First-principles data

r2SCAN meta-GGA run on Ag2Mg2In2TeSe5 (space group #1) finished: lowest Γ-point phonon frequency excluding acoustic modes (imaginary reported as negative) = 30.95 cm^-1
AM05 run on AgCdAsS4 (space group #82) (remark: doubtful) finished: directional harmonic mean hole mass ⟨1/m_h*⟩⁻¹ = 0.525 m0